DFT results

tetragonal lutetium oxide chloride (P4/nmm, #129)
functional: r²SCAN
calculated Eg^dir: 5.15 eV